| compound | symmetry | system | functional | net spin magnetic moment per cell [Bohr magnetons] | largest atomic spin magnetic moment [Bohr magnetons] |
|---|---|---|---|---|---|
| BaSrTi2O6 | Amm2 | nitrogen-for-oxygen substitution (site 3 of 3), with 8.33% nitrogen | PBEsol | 1 | 0.438 |